Calculated properties

r²SCAN predicts that Ag5 Ir2 La4 in P2/m has a ⟨V_Bader⟩(La) of 22.6 Å³, a ⟨V_Bader⟩(Ir) of 24.8 Å³ and a ⟨V_Bader⟩(Ag) of 26.5 Å³.